Task: estimate the TM result for orthorhombic HfNb6C2N5 (space group Imm2).
Answer: calculated energy gap 0.00 eV